Crystal & Space group & Method & Result & measured \\
\hline
As2O3 & P-3m1, no. 164 & PBEsol & density 5.744 g/cm³; mean distance to the nearest neighbour 2.128 Å; lattice constant a 3.515 Å; lattice constant c 5.346 Å; mean distance from the As site to its 7 nearest neighbours 2.245 Å & As2O3 (arsenolite, Fd-3m): density 3.87 g/cm³ (298 K, X-ray density) \\
Y2CO & R-3m & PBEsol & density 5.739 g/cm³; mean distance to the nearest neighbour 2.450 Å; lattice constant a 3.489 Å; lattice constant c 16.95 Å; mean distance from the Y site to its 6 nearest neighbours 2.460 Å & - \\